Q: What does PBEsol+DMFT give for the (001) surface of Co2Ag2Cu3 (C2/m) (11.8 Å film)?
A: The largest lasting moment of a d shell in the paramagnet is 1.252 μB, the largest instantaneous moment of a d shell is 1.712 μB and the mass enhancement of the quasiparticles is 3.985.

Task: estimate the AM05 result for MgZr5ScSn (Amm2) (remark: doubtful: it includes the strain energy of another functional's geometry).
Answer: energy of mixing from MgZr6Sn and MgSc6Sn in the P-6m2 structure 13.93 meV/atom

Task: estimate the DFT (PBEsol) result for Ag substituting for Pd (5-fold site) in La2Pd3ZnSn4 (C222) (1 in 9).
Answer: substitution energy 1.12 eV

Task: estimate the TASK result for the (111) surface of Cs2OsCl6 (Fm-3m) (11.7 Å film).
Answer: work function 4.77 eV